## Ti5Pd (space group P4/mmm)
DFT (PBEsol) results
mean density of states in a window of roughly ±0.4 eV centred on E_F: 1.272 states/eV per atom

## Mg2IrSi2 (space group P4/mbm), neutral Si vacancy, supercell of 40 atoms
DFT (r2SCAN) results
mean density of states in a window of roughly ±0.4 eV centred on E_F: 0.227 states/eV per atom

## MnNiZn3Cd3 (space group Amm2)
rev-vdW-DF2 results
mean density of states in a window of roughly ±0.4 eV centred on E_F: 0.429 states/eV per atom
spin polarization around the Fermi energy: -18.72 %
maximum local spin moment: 3.198 μ_B

## Ba3Au4Al4 (space group I-42m), Sr incorporated on the Ba sublattice, 1 in every 9 substituted
DFT (r2SCAN) results
mean density of states in a window of roughly ±0.4 eV centred on E_F: 0.609 states/eV per atom

## BaAu2Ga2 (space group P4/nmm)
DFT (r2SCAN) results
mean density of states in a window of roughly ±0.4 eV centred on E_F: 0.515 states/eV per atom

## RuFeP2 (space group Pmc2_1), Mn incorporated on the Fe sublattice, 1 in every 8 substituted
MS-PBEl results
mean density of states in a window of roughly ±0.4 eV centred on E_F: 0.319 states/eV per atom
spin polarization around the Fermi energy: -20.03 %
net spin magnetization integrated over the cell: 1.756 μ_B
maximum local spin moment: 0.560 μ_B

## Mn2CoGa (space group F-43m), Ge substituting for Ga, 1 in 8
SOGGA results
mean density of states in a window of roughly ±0.4 eV centred on E_F: 1.084 states/eV per atom
spin polarization around the Fermi energy: -26.46 %
net spin magnetization integrated over the cell: 57.65 μ_B
maximum local spin moment: 3.143 μ_B

## CoPt3 (space group Pm-3m)
DFT (r2SCAN) results
mean density of states in a window of roughly ±0.4 eV centred on E_F: 0.789 states/eV per atom
spin polarization around the Fermi energy: -18.09 %
maximum local spin moment: 2.271 μ_B
observed: ordered moment 1.64 μB (L1_2 ordered, for Co, bulk, chemically ordered, polarized neutron scattering)

## CaPd3Bi (space group Imma)
r2SCAN+SOC results
mean density of states in a window of roughly ±0.4 eV centred on E_F: 0.441 states/eV per atom

## Ca2Cu3Zn (space group Fmmm)
DFT (PBEsol) results
mean density of states in a window of roughly ±0.4 eV centred on E_F: 0.461 states/eV per atom

## FeNi7 (space group I4/mmm), neutral Fe vacancy, supercell of 32 atoms
DFT (r2SCAN) results
mean density of states in a window of roughly ±0.4 eV centred on E_F: 0.900 states/eV per atom
spin polarization around the Fermi energy: -69.16 %
net spin magnetization integrated over the cell: 29.25 μ_B
maximum local spin moment: 3.187 μ_B

## TaW5Mo2 (space group I4/mmm)
LAK results
mean density of states in a window of roughly ±0.4 eV centred on E_F: 0.377 states/eV per atom

## CuMo7N8 (space group P3m1), distant dopant pair
DFT (PBEsol) results
mean density of states in a window of roughly ±0.4 eV centred on E_F: 0.449 states/eV per atom
pair interaction energy (negative = attractive): 0.239 eV

## Ni3Cu3Sn2 (space group Pmmm), neutral Ni vacancy (next to 6 Cu, 2 Ni and 4 Sn), supercell of 32 atoms
HISS results
mean density of states in a window of roughly ±0.4 eV centred on E_F: 0.308 states/eV per atom

## Cu4Al (space group P2_13), Cd incorporated on the Al sublattice, 1 in every 8 substituted
DFT (r2SCAN) results
mean density of states in a window of roughly ±0.4 eV centred on E_F: 0.294 states/eV per atom

## NbIr (space group Pmma), Cu incorporated on the Nb sublattice (site 2 of 2), 1 in every 12 substituted
HSEsol results
mean density of states in a window of roughly ±0.4 eV centred on E_F: 0.553 states/eV per atom

## NpAl2 (space group Fd-3m), neutral Np-on-Al antisite, 24-atom cell
DFT (r2SCAN) results
remark: doubtful: the cells may be in different spin or electronic states, so their differences needn't come from the stated change
mean density of states in a window of roughly ±0.4 eV centred on E_F: 0.911 states/eV per atom
spin polarization around the Fermi energy: 27.41 %
net spin magnetization integrated over the cell: 31.47 μ_B
maximum local spin moment: 3.937 μ_B

## half-Heusler MgPtSn, neutral Pt vacancy, supercell of 24 atoms
rMS-RPBEl results
mean density of states in a window of roughly ±0.4 eV centred on E_F: 0.430 states/eV per atom

## IrAl3 (space group P6_3/mmc), Ga incorporated on the Al sublattice (11-fold site), dopant: Ga, 4.17%
DFT (r2SCAN) results
mean density of states in a window of roughly ±0.4 eV centred on E_F: 0.195 states/eV per atom

## YTa7Se4 (space group C2/m), near configuration
HSE06+D3(BJ) results
mean density of states in a window of roughly ±0.4 eV centred on E_F: 0.412 states/eV per atom

## Al4NPAs2 (space group Pmm2)
DFT (LDA) results
mean density of states in a window of roughly ±0.4 eV centred on E_F: 0.046 states/eV per atom

## Cu4NiAgAl6 (space group I4/mmm)
DFT (LDA) results
mean density of states in a window of roughly ±0.4 eV centred on E_F: 0.232 states/eV per atom

## Zr3Pd4 (space group R-3), Li incorporated on the Pd sublattice (site 2 of 3), 1 in every 16 substituted
AM05 results
mean density of states in a window of roughly ±0.4 eV centred on E_F: 0.799 states/eV per atom

## LaCu7O12 (space group Im-3)
optPBE-vdW results
mean density of states in a window of roughly ±0.4 eV centred on E_F: 0.454 states/eV per atom